Q: What does DD-PBE0 on HSE06 geometries give for the Se_Si–Sn_Si pair in c-Si (charge +1, spin 1/2, about C3v symmetry, nucleus: Si with 4 Si at 2.35 to 2.36 Å, 5.81 Å from the atom with the most spin, mean of 3 alike) (remark: probably depends on the cell's size; the isotropic part lacks core polarization)?
A: The isotropic ²⁹Si hyperfine coupling a is -14.2 MHz and the axial ²⁹Si hyperfine coupling b (A∥ = a + 2b) is -0.36 MHz.

Q: What does PBEsol on HSE06 geometries give for the C_Si–F_C pair in 4H-SiC (P63mc) (4H polytype, charge +2, spin 1/2, on the hexagonal site of Si and the quasi-cubic site of C, about Cs symmetry, nucleus: Si with 4 C at 1.87 to 1.92 Å, 2.69 Å from the atom with the most spin, mean of 2 alike) (remark: the isotropic part lacks core polarization)?
A: The isotropic ²⁹Si hyperfine coupling a is -64.7 MHz and the axial ²⁹Si hyperfine coupling b (A∥ = a + 2b) is -3.64 MHz.

Task: estimate the DD-PBE0 on HSE06 geometries result for the B_Si–P_Si pair in sinoite (Si2N2O) (charge -1, spin 1/2, about C1 symmetry, nucleus: Si with 1 O at 1.63 Å and 3 N at 1.71 to 1.73 Å, 4.65 Å from the atom with the most spin) (remark: this charge is never the stable one; the isotropic part lacks core polarization).
Answer: isotropic ²⁹Si hyperfine coupling a -13.1 MHz and axial ²⁹Si hyperfine coupling b (A∥ = a + 2b) -1.33 MHz

Task: estimate the HSE result for the Al_Si–Hf_Si pair in β-Si3N4 (charge 0, spin 1/2, about Cs symmetry, nucleus: Si with 4 N at 1.71 to 1.72 Å, 1.72 Å from the atom with the most spin) (remark: the isotropic part lacks core polarization).
Answer: isotropic ²⁹Si hyperfine coupling a 25.1 MHz and axial ²⁹Si hyperfine coupling b (A∥ = a + 2b) 0.36 MHz

Q: What does DD-PBE0 on HSE06 geometries give for Sc on Hf's site in HfSiO4 (I41/amd) (charge 0, spin 1/2, about C1 symmetry, nucleus: Si with 4 O at 1.59 to 1.67 Å, 1.67 Å from the atom with the most spin) (remark: a lower, rearranged state exists; the isotropic part lacks core polarization)?
A: The isotropic ²⁹Si hyperfine coupling a is 25.1 MHz and the axial ²⁹Si hyperfine coupling b (A∥ = a + 2b) is -0.76 MHz.

Task: estimate the DD-PBE0 on HSE06 geometries result for the N_O–Li_i pair in quartz (SiO2) (P3221) (charge -1, spin 1/2, about C1 symmetry, nucleus: Si with 4 O at 1.60 to 1.62 Å, 3.14 Å from the atom with the most spin) (remark: this charge is never the stable one; the isotropic part lacks core polarization).
Answer: isotropic ²⁹Si hyperfine coupling a -25.2 MHz and axial ²⁹Si hyperfine coupling b (A∥ = a + 2b) -1.33 MHz

Q: What does HSE give for a vanadium interstitial in zinc-blende Si0.5Ge0.5 (an ordered alloy, charge +1, spin 2, about Td symmetry, nucleus: Si with 4 Ge at 2.40 Å, 6.06 Å from the atom with the most spin, mean of 12 alike) (remark: the ground state is unsure; a mean over unlike nuclei or directions; the isotropic part lacks core polarization)?
A: The isotropic ²⁹Si hyperfine coupling a is -1.77 MHz and the axial ²⁹Si hyperfine coupling b (A∥ = a + 2b) is -0.14 MHz.